hexagonal Pd₂Si (P-62m), interstitial hydrogen (Hᵢ) diffusion, at the highest saddle for diffusion in three dimensions, H next to 2 Pd and 1 Si by r²SCAN -> lower vibrational energy ħω of H perpendicular to the migration path (host atoms fixed) 116 meV, ħω of H (stiffer of two modes perpendicular to the path, fixed host) 158 meV
tetragonal TiAlN₂ (I4₁/amd), interstitial hydrogen (Hᵢ) diffusion, at the highest saddle for diffusion within the (001) plane, H next to 1 N and 2 Ti by r²SCAN -> lower vibrational energy ħω of H perpendicular to the migration path (host atoms fixed) 156 meV, ħω of H (stiffer of two modes perpendicular to the path, fixed host) 236 meV
cubic Mo₃Si (Pm-3n), hydrogen interstitial, another low site, H next to 3 Mo and 1 Si, 1.75 Å from the nearest ideal Si site by r²SCAN -> H vibrational energy ħω (lowest of three modes, frozen host lattice) 91 meV, intermediate ħω of the three localized H modes in a rigid host lattice 179 meV, highest H vibrational frequency ħω in the rigid-lattice approximation 179 meV
cubic Pt (Fm-3m), hydrogen interstitial, most stable site, H next to 4 Pt by r²SCAN (remark: run without spin, though r2SCAN would give the crystal moments) -> H vibrational energy ħω (lowest of three modes, frozen host lattice) 122 meV, intermediate ħω of the three localized H modes in a rigid host lattice 122 meV, highest H vibrational frequency ħω in the rigid-lattice approximation 122 meV
Re (P63/mmc), H migration by the interstitial mechanism, at the highest saddle for diffusion in three dimensions, H next to 3 Re by r²SCAN -> lower vibrational energy ħω of H perpendicular to the migration path (host atoms fixed) 232 meV, ħω of H (stiffer of two modes perpendicular to the path, fixed host) 240 meV
cubic WN (Pm-3m), H trapped at a vacancy of W, H next to 3 W, host N displaced off the lattice sites by r²SCAN -> H vibrational energy ħω (lowest of three modes, frozen host lattice) 97 meV, intermediate ħω of the three localized H modes in a rigid host lattice 110 meV, highest H vibrational frequency ħω in the rigid-lattice approximation 170 meV
trigonal W₂C (P-31m), interstitial hydrogen (Hᵢ) diffusion, at the highest saddle for diffusion in three dimensions, H next to 4 W and 3 C by r²SCAN -> lower vibrational energy ħω of H perpendicular to the migration path (host atoms fixed) 183 meV, ħω of H (stiffer of two modes perpendicular to the path, fixed host) 239 meV
hexagonal V₂AlC (P6₃/mmc), hydrogen interstitial, another low site, H next to 3 Al and 2 V, 1.67 Å from the nearest ideal Al site by r²SCAN -> H vibrational energy ħω (lowest of three modes, frozen host lattice) 71 meV, intermediate ħω of the three localized H modes in a rigid host lattice 142 meV, highest H vibrational frequency ħω in the rigid-lattice approximation 142 meV
cubic HfN (Fm-3m), H trapped at a vacancy of Hf, H next to 1 N by r²SCAN -> H vibrational energy ħω (lowest of three modes, frozen host lattice) 86 meV, intermediate ħω of the three localized H modes in a rigid host lattice 86 meV, highest H vibrational frequency ħω in the rigid-lattice approximation 391 meV
ZrB2 (P6/mmm), H migration by the interstitial mechanism, at the highest saddle for diffusion within the (001) plane, H next to 2 B by r²SCAN -> lower vibrational energy ħω of H perpendicular to the migration path (host atoms fixed) 218 meV, ħω of H (stiffer of two modes perpendicular to the path, fixed host) 242 meV
cubic TiN (Fm-3m), hydrogen interstitial, most stable site, H next to 4 Ti and 4 N by r²SCAN -> H vibrational energy ħω (lowest of three modes, frozen host lattice) 164 meV, intermediate ħω of the three localized H modes in a rigid host lattice 164 meV, highest H vibrational frequency ħω in the rigid-lattice approximation 164 meV
hexagonal TiB₂ (P6/mmm), H trapped at a vacancy of B, H next to 1 B by r²SCAN -> H vibrational energy ħω (lowest of three modes, frozen host lattice) 76 meV, intermediate ħω of the three localized H modes in a rigid host lattice 119 meV, highest H vibrational frequency ħω in the rigid-lattice approximation 197 meV
tetragonal RuO₂ (P4₂/mnm), H trapped at a vacancy of Ru, H next to 1 O by r²SCAN (remark: run without spin, though r2SCAN would give the crystal moments; it has a very soft mode at the vacancy, so its vibrations are rough) -> H vibrational energy ħω (lowest of three modes, frozen host lattice) 23 meV, intermediate ħω of the three localized H modes in a rigid host lattice 106 meV, highest H vibrational frequency ħω in the rigid-lattice approximation 440 meV
cubic V (Im-3m), hydrogen interstitial, most stable site, H next to 4 V by r²SCAN (remark: run without spin, though r2SCAN would give the crystal moments) -> H vibrational energy ħω (lowest of three modes, frozen host lattice) 127 meV, intermediate ħω of the three localized H modes in a rigid host lattice 191 meV, highest H vibrational frequency ħω in the rigid-lattice approximation 191 meV
WC (P-6m2), H migration by the interstitial mechanism, at the highest saddle for diffusion in three dimensions, H next to 1 C, host C displaced off the lattice sites by r²SCAN -> lower vibrational energy ħω of H perpendicular to the migration path (host atoms fixed) 261 meV, ħω of H (stiffer of two modes perpendicular to the path, fixed host) 333 meV
Ni3Si (Pm-3m), H trapped at a vacancy of Si, H next to 3 Ni by r²SCAN -> H vibrational energy ħω (lowest of three modes, frozen host lattice) 132 meV, intermediate ħω of the three localized H modes in a rigid host lattice 132 meV, highest H vibrational frequency ħω in the rigid-lattice approximation 132 meV
trigonal Ni₂Al₃ (P-3m1), H trapped at a vacancy of Ni, H next to 2 Al by r²SCAN -> H vibrational energy ħω (lowest of three modes, frozen host lattice) 37 meV, intermediate ħω of the three localized H modes in a rigid host lattice 97 meV, highest H vibrational frequency ħω in the rigid-lattice approximation 170 meV
hexagonal TaN (P-62m), interstitial hydrogen (Hᵢ) diffusion, at the highest saddle for diffusion along [001], H next to 1 N by r²SCAN -> lower vibrational energy ħω of H perpendicular to the migration path (host atoms fixed) 116 meV, ħω of H (stiffer of two modes perpendicular to the path, fixed host) 309 meV
tetragonal Ti₂CN (I4₁/amd), interstitial hydrogen (Hᵢ) diffusion, at the highest saddle for diffusion in three dimensions, H next to 2 C and 4 Ti and 2 N by r²SCAN -> lower vibrational energy ħω of H perpendicular to the migration path (host atoms fixed) 109 meV, ħω of H (stiffer of two modes perpendicular to the path, fixed host) 237 meV
trigonal V₂N (P-31m), hydrogen interstitial, another low site, H next to 6 V and 2 N, 1.96 Å from the nearest ideal V site by r²SCAN -> H vibrational energy ħω (lowest of three modes, frozen host lattice) 101 meV, intermediate ħω of the three localized H modes in a rigid host lattice 101 meV, highest H vibrational frequency ħω in the rigid-lattice approximation 170 meV
TiAl3 (I4/mmm), H trapped at a vacancy of Ti, H next to 1 Ti and 3 Al by r²SCAN -> H vibrational energy ħω (lowest of three modes, frozen host lattice) 76 meV, intermediate ħω of the three localized H modes in a rigid host lattice 99 meV, highest H vibrational frequency ħω in the rigid-lattice approximation 155 meV
trigonal Ta₂N (P-31m), H trapped at a vacancy of N, the lowest of the inequivalent N sites, H next to 6 Ta by r²SCAN -> H vibrational energy ħω (lowest of three modes, frozen host lattice) 86 meV, intermediate ħω of the three localized H modes in a rigid host lattice 96 meV, highest H vibrational frequency ħω in the rigid-lattice approximation 96 meV
cubic OsAl (Pm-3m), interstitial hydrogen (Hᵢ) diffusion, at the highest saddle for diffusion in three dimensions, H next to 3 Os and 2 Al by r²SCAN -> lower vibrational energy ħω of H perpendicular to the migration path (host atoms fixed) 198 meV, ħω of H (stiffer of two modes perpendicular to the path, fixed host) 198 meV
cubic IrAl (Pm-3m), hydrogen interstitial, most stable site, H next to 2 Ir and 4 Al by r²SCAN (remark: the real crystal is probably full of vacancies, unlike this ideal one) -> H vibrational energy ħω (lowest of three modes, frozen host lattice) 86 meV, intermediate ħω of the three localized H modes in a rigid host lattice 86 meV, highest H vibrational frequency ħω in the rigid-lattice approximation 218 meV
IrO2 (P42/mnm), H migration by the interstitial mechanism, at the highest saddle for diffusion in three dimensions, H next to 1 O by r²SCAN -> lower vibrational energy ħω of H perpendicular to the migration path (host atoms fixed) 184 meV, ħω of H (stiffer of two modes perpendicular to the path, fixed host) 317 meV
cubic W (Pm-3n), hydrogen interstitial, another low site, H next to 4 W, 1.79 Å from the nearest ideal W site by r²SCAN -> H vibrational energy ħω (lowest of three modes, frozen host lattice) 145 meV, intermediate ħω of the three localized H modes in a rigid host lattice 145 meV, highest H vibrational frequency ħω in the rigid-lattice approximation 203 meV
orthorhombic ZrSi₂ (Cmcm), hydrogen interstitial, most stable site, H next to 2 Si and 2 Zr by r²SCAN -> H vibrational energy ħω (lowest of three modes, frozen host lattice) 62 meV, intermediate ħω of the three localized H modes in a rigid host lattice 149 meV, highest H vibrational frequency ħω in the rigid-lattice approximation 173 meV
orthorhombic NiSi (Pnma), H trapped at a vacancy of Ni, H next to 1 Ni and 1 Si by r²SCAN -> H vibrational energy ħω (lowest of three modes, frozen host lattice) 60 meV, intermediate ħω of the three localized H modes in a rigid host lattice 103 meV, highest H vibrational frequency ħω in the rigid-lattice approximation 196 meV
Ni (Fm-3m), interstitial H, ferromagnetic, another low site, H next to 4 Ni, 1.54 Å from the nearest ideal Ni site by RPBE -> H vibrational energy ħω (lowest of three modes, frozen host lattice) 153 meV, intermediate ħω of the three localized H modes in a rigid host lattice 153 meV, highest H vibrational frequency ħω in the rigid-lattice approximation 153 meV
Ti2AlC (P63/mmc), H migration by the interstitial mechanism, at the highest saddle for diffusion within the (001) plane, H next to 1 Al and 2 Ti by r²SCAN -> lower vibrational energy ħω of H perpendicular to the migration path (host atoms fixed) 181 meV, ħω of H (stiffer of two modes perpendicular to the path, fixed host) 199 meV
cubic Al₃Sc (Pm-3m), interstitial hydrogen (Hᵢ) diffusion, at the highest saddle for diffusion in three dimensions, H next to 2 Al and 1 Sc by r²SCAN -> lower vibrational energy ħω of H perpendicular to the migration path (host atoms fixed) 148 meV, ħω of H (stiffer of two modes perpendicular to the path, fixed host) 189 meV
cubic Nb (Im-3m), H trapped at a vacancy, H next to 5 Nb by r²SCAN -> H vibrational energy ħω (lowest of three modes, frozen host lattice) 67 meV, intermediate ħω of the three localized H modes in a rigid host lattice 67 meV, highest H vibrational frequency ħω in the rigid-lattice approximation 163 meV